Q: What does r2SCAN+rVV10 give for the (110) surface of Zn2AsBr (space group Pna21)?
A: The E_surf is 0.48 J m⁻².

Q: What does r2SCAN give for C2SiTa3(10-10) surface (space group P6_3/mmc, No. 194)?
A: The E_surf is 1.74 J m⁻².

Q: What does r2SCAN give for the (0001) surface of Mn5Ge3 (space group P63/mcm)?
A: The E_surf is 1.11 J m⁻².

Q: What does r2SCAN+rVV10 give for the (101) surface of CaIr2B2 (space group Fddd)?
A: The E_surf is 2.05 J m⁻².

Task: estimate the r2SCAN result for LiNi5Sn3(10-12) surface (space group P6_3/mcm, No. 193) (spin polarization neglected) (remark: perhaps lowered by a distortion).
Answer: E_surf 1.12 J m⁻²

Task: estimate the r2SCAN result for wurtz-stannite CdCu2Se4Si(120) surface.
Answer: E_surf 0.23 J m⁻²

Task: estimate the r2SCAN+rVV10 result for H4Li2O6Te(110) surface (space group C2/c, No. 15).
Answer: E_surf 0.49 J m⁻²

Task: estimate the r2SCAN result for the (321) surface of Sc4P3 (space group I-43d).
Answer: E_surf 1.38 J m⁻²

Task: estimate the r2SCAN+rVV10 result for Al3BaLiN4(100) surface (space group I4_1/a, No. 88) (remark: may be polar).
Answer: E_surf 2.43 J m⁻²

Task: estimate the r2SCAN+U result for Hg4O25Ta4Ti6(010) surface (space group C2, No. 5).
Answer: E_surf 0.82 J m⁻²

Q: What does r2SCAN+rVV10 give for As7CIn7S32Sn(111) surface (space group P1, No. 1)?
A: The E_surf is 0.47 J m⁻².

Q: What does r2SCAN give for Ni2Pt7(109) surface (space group I4/mmm, No. 139)?
A: The E_surf is 1.75 J m⁻².

Q: What does r2SCAN give for L12 PbPt3(221) surface?
A: The E_surf is 1.10 J m⁻².

Q: What does r2SCAN give for α-SiZr(001) surface?
A: The E_surf is 1.89 J m⁻².

Task: estimate the r2SCAN result for ordered Cd0.25Zn0.75In0.5Al0.5AsS(001) surface (space group Cmm2, No. 35).
Answer: E_surf 0.54 J m⁻²

Task: estimate the r2SCAN result for Al8Mg3Sr3(012) surface (space group Immm, No. 71).
Answer: E_surf 0.84 J m⁻²

Task: estimate the r2SCAN result for the (112) surface of SnGe3 (space group P-4m2).
Answer: E_surf 0.94 J m⁻²

Q: What does r2SCAN give for the (111) surface of BaLa3Cu4O12 (space group Im-3)?
A: The E_surf is 1.41 J m⁻².

Q: What does r2SCAN give for Cu3S3Y(011) surface (space group Pnma, No. 62)?
A: The E_surf is 0.46 J m⁻².

Q: What does r2SCAN give for CuLu6Pt7(14-50) surface (space group R-3, No. 148)?
A: The E_surf is 1.26 J m⁻².

Q: What does r2SCAN give for Ni7Si(100) surface (space group Fm-3m, No. 225)?
A: The E_surf is 2.50 J m⁻².

Q: What does r2SCAN give for CuS8Sc5(311) surface (space group F-43m, No. 216)?
A: The E_surf is 0.56 J m⁻².

Q: What does r2SCAN give for Al2FeOsTa2(111) surface (space group Cmcm, No. 63)?
A: The E_surf is 2.57 J m⁻².

Q: What does r2SCAN give for O13Si3SrY4(010) surface (space group P1, No. 1) (remark: may be polar)?
A: The E_surf is 1.85 J m⁻².